compound  system  method  remark  impurity segregation energy from substitutional solution in bulk aluminum, energetically most favourable site (negative if bound) [eV]
Si-doped Σ13 (510)[001] symmetric tilt grain boundary in fcc Al  1.22 nm² per solute atom  GGA-PBEsol  the same calculation in r2SCAN missed its lab check  -0.36